a-SiO2 slab with 4.1 surface OH per nm², reaction O-H* + Ru(chd)(CO)3 → O-Ru(CO)3(chd·H)* (Ru(chd)(CO)3 = tricarbonyl(1,3-cyclohexadiene)ruthenium) at a full inhibitor layer of bis(dimethylamino)dimethylsilane (bound by SiMe2(NMe2)2 + H* → SiC4H12N* + C2H7N; 2.1 per nm²), lateral cell area 1.45 nm², under 10 Pa of gas; transition-state theory on HSE06-D3(BJ)//r2SCAN+rVV10 (remark: not checked against measurements; from a constrained structure, not a true saddle; one patch of a glass that a learned potential made; the final products' energy is unknown; the slab has a lower form; with estimated vibrations); log10 of the site-normalised net rate (s⁻¹) at 150 °C, parallel reactions not considered -50.0; log10 of the site-normalised net rate (s⁻¹) at 250 °C, parallel reactions not considered -40.8; log10 of the site-normalised net rate (s⁻¹) at 350 °C, parallel reactions not considered -34.5
the reaction P2* → 2 P* on Al/Rh-terminated RhAl(110); harmonic transition-state theory on RPBE//rev-vdW-DF2; log10 of the reverse rate coefficient in s⁻¹ per surface site at 300 °C, for unit coverages of the reacting species 7.9
fluorinated α-Al2O3(0001), with 15.3 F per nm², reaction Al(OH)* + 2 F* → Al vacancy + AlF2(OH)(g) at a top Al atom (originally bonded to 3 O and 3 F), 1.37 nm² cell; HSE06-D3(BJ)//r2SCAN+rVV10 (remark: not checked against measurements); E_des of the etch product 4.81 eV
Mo(CO)* on Mo(111); optB88-vdW//rev-vdW-DF2 (remark: the same calculation in rev-vdW-DF2 missed its lab check); ΔE_form (ref. Mo(s), CH4(g), H2O(g), H2(g)) 1.14 eV
TiO(C2H2O3)(OH)2²⁻ ion in water solution, distorted trigonal bipyramidal, singlet, ligand bound by 1 alcohol O and 1 carboxyl O; ligand, in any protonation state: glycolate; ωB97M-V/SMD//B3LYP-D4 with no outer waters; IAO net charge q(Ti) 1.37 e; intrinsic atomic orbital charge on the glycolate ligand -1.37 e; average intrinsic atomic orbital (IAO) charge per OH ligand -0.56 e; IAO atomic charge of the oxido ligand -0.88 e; most positive IAO partial charge among the hydrogen atoms 0.386 e
4-layer-thick MoSe2 sheet with the atomic-plane sequence AbA BaB AcA CaC, sites labeled bottom to top, uppercase for anions and lowercase for cations; rev-vdW-DF2 with spin-orbit coupling (remark: not checked against measurements); avg. ESP at layer 2 atoms minus avg. ESP at layer 1 atoms (bottom-up numbering) 9.0 mV; avg. ESP at layer 3 atoms minus avg. ESP at layer 2 atoms (bottom-up numbering) -52.3 mV; avg. ESP at layer 4 atoms minus avg. ESP at layer 3 atoms (bottom-up numbering) -11.4 mV
the aqueous cleavage of the Si-N bond of Si(NH2)3-NHSiH3 (a cluster model of silicon nitride) by water (helped by H2SO4), 3 further explicit waters, etchant at 1 mol/L, its parts already together, associative path; PBE0-D3(BJ)/SMD//B3LYP-D4 (remark: this method missed its lab check); Gibbs energy of the Si–O bond-forming transition state TS4 referenced to infinitely separated reactants at 25 °C -65.7 kJ mol⁻¹; Gibbs free energy of the fourth intermediate (adduct) relative to the separated reactants at 25 °C -99.5 kJ mol⁻¹; free energy of intermediate 5 (adduct) at 25 °C with respect to the separated reactants -108.6 kJ mol⁻¹; G(Int6, adduct) − G(separated reactants) at 25 °C -134.1 kJ mol⁻¹; Gibbs energy of the seventh transition state relative to the separated reactants (Si-N breaks, 25 °C) -99.9 kJ/mol; relative free energy of the product complex (PC) at 25 °C, with the sum of the isolated reactants set to zero -128.5 kJ mol⁻¹
AlMe2(OiPr) adsorbed on Si(100)-(2×1), with one OH and one H on each dimer, and every OH on the same side of the row, non-dissociative adsorption, θ = 0.85 nm⁻²; r2SCAN+rVV10 (remark: not checked against measurements; counts from the monomer, though the vapour can be largely dimers); adsorption energy, negative when adsorption is favourable -1.72 eV
first transition state in the aqueous cleavage of the Si-O bond of Si(OH)3-OSO2OH (a cluster model of SiO2 in sulfuric acid) by water, 3 further explicit waters, in pure water, associative path; at this point: Si-O forms; ωB97M-V/SMD//B3LYP-D4; Wiberg bond index of the Si–O bond to the leaving group 0.60; IAO-derived charge of the silicon center 1.91 e; leaving O atom charge (IAO) -0.95 e; Si-O Wiberg bond order (forming bond) 0.19
gas-phase ligand exchange between TiI4 and SiCl4 to form TiClI3 and SiCl3I; transition-state theory with Eckart tunneling on PBE0-D3(BJ)//ωB97X-D3(BJ) (remark: not checked against measurements); log₁₀[k∞(100 °C)/(cm³ molec⁻¹ s⁻¹)] -30.3; log₁₀[k∞(200 °C)/(cm³ molec⁻¹ s⁻¹)] -27.0; log₁₀[k∞(300 °C)/(cm³ molec⁻¹ s⁻¹)] -24.8; log₁₀[k∞(400 °C)/(cm³ molec⁻¹ s⁻¹)] -23.2
hydrogen interstitial (H_i) in a-In-Ga-Zn-O with In:Ga:Zn = 1:2:1, realization no. 6 of the 171-atom cell, electron chemical potential at the CBM, atomic reference ½H2; DD-PBE0 (remark: a learned potential made the glass; not checked against measurements); min. E_f over sites (charge state +1) -0.35 eV; energy of formation at the most favourable site (charge -1, only the hydride included at -1) 0.28 eV
amorphous In-Ga-Zn oxide (In:Ga:Zn = 1:4:1), O atom (bonded to 1 In, 1 Ga and 1 Zn; 2.90 Å from the defect) at an O vacancy holding one H (charge +1; as H on metal; the missing O was bonded to 3 Ga; nearest metals Ga at 1.8 Å, Ga at 2.3 Å, Ga at 2.8 Å, Ga at 3.0 Å and Ga at 3.1 Å); LAK on r2SCAN geometries (remark: such values missed their lab check; a learned potential made the glass); nuclear quadrupole coupling constant C_Q of ¹⁷O 5.27 MHz
Si–O bond scission by OH⁻(aq) in the As-doped oxide cluster model SiF3-OAs(OH)2, 3 extra explicit H2O, [etchant] = 1 M, associative pathway; ωB97M-V/SMD//B3LYP-D4 (remark: this method missed its lab check); electronic energy change on forming the reactant complex from the isolated reactants -87.8 kJ mol⁻¹; electronic energy of the first saddle point (Si–O bond making with H transfer) relative to the separated-reactant asymptote -77.6 kJ mol⁻¹; electronic energy of formation of the first intermediate (adduct) from the isolated reactants -158.2 kJ mol⁻¹; electronic energy of transition state 2, where the silicon–oxygen bond forms, relative to infinitely separated reactants -118.6 kJ mol⁻¹; electronic energy of the second intermediate (adduct) relative to the isolated reactants -134.5 kJ mol⁻¹; E_rel of TS3 (3 H transfers, electronic energy, zero at isolated reactants) -91.9 kJ mol⁻¹
beta-trisilicon tetranitride (P63/m), N-on-Si antisite defect (NSi), total magnetic moment 1 μB for q = -2 and 0 μB for q = -3; HISS (remark: such values missed their lab check); vertical transition energy for radiative electron capture, initial charge state -2 0.32 eV; vertical absorption energy for exciting an electron from the defect at charge -3 to the conduction band 4.35 eV; Eem for hole capture at q = -3 (vertical, if radiative) 2.28 eV; vertical photoionization energy for hole emission from charge state -2 6.31 eV
gaseous GeH2(NH3)⁺, doublet, cation of: amminedihydridogermanium; ωB97X-D3(BJ); Hirshfeld atomic charge of Ge 0.49 e; q_Hirshfeld of each terminal H on the central Ge 0.00 e; partial charge carried by the NH₃ ligand in the Hirshfeld scheme 0.50 e; Hirshfeld Nα − Nβ for the Ge atom 0.80; Hirshfeld spin population per terminal H on the central Ge 0.07; sum of Hirshfeld atomic spin populations over the NH3 ligand 0.06
gaseous SnH(SiH3), name: hydrido(silyl)tin; ωB97X-D3(BJ); center-to-ligand Sn-H separation 1.762 Å; Sn–Si distance 2.601 Å; angle subtended at Sn by H and Si 88 °